DFT results

| crystal | case | functional | remark | result |
|---|---|---|---|---|
| freestanding ZrO2 membrane with (111) faces and 5 cation layers, derived from the cubic Fm-3m polymorph | with 2 H2O taken up on each face per 45 Å² cell | PBEsol on r2SCAN+rVV10 geometries | the same calculation in r2SCAN+rVV10 missed its lab check; the film left that phase as it relaxed, and what it became depends on the search; the bare film was held to its symmetry | ΔE per adsorbed H2O with respect to the clean film (negative when adsorption is favored) -1.400 eV |
| polar o-phase (Pca21) HfO2 (111) film with 5 layers of metal ions and vacuum on both sides | polar axis c, with 1 × (O²⁻ added on the positive face and O²⁻ taken off on the negative face) per 45 Å² cell | r2SCAN on r2SCAN+rVV10 geometries | not checked against measurements; includes the effect of the field from its faces' net charge | energy change relative to the bare film per pair of surface charges added (negative = favorable) 0.158 eV |